We ran r2SCAN on the (110) surface of zinc-blende CdSe (F-43m) (4.4 Å film) and found that its calculated E_g^dir is 2.277 eV. In experiments on bulk CdSe (zincblende, F-43m), the band gap is 1.7 eV (300 K). When iron selenide (FeSe) (No. 129) is calculated with PET-OMat-S (machine-learned potential) (remark: doubtful: it includes the strain energy of another functional's geometry), the heat of formation is -0.27 eV per atom. When FeSe (P4/nmm) is measured, the formation enthalpy is -75.3 kJ/mol, or -0.39 eV/atom (298 K). We ran PET-OMat-S (machine-learned potential) on a substitutional zirconium impurity at the niobium site (ZrNb) in ordered TiTa0.5Nb0.5Ru2 (No. 166) (substituted fraction x = 1/4) and found that its substitutional energy is -0.84 eV. We ran r2SCAN on R8 germanium and found that its average DOS within approximately ±0.4 eV of the Fermi level is 0.099 states/eV per atom.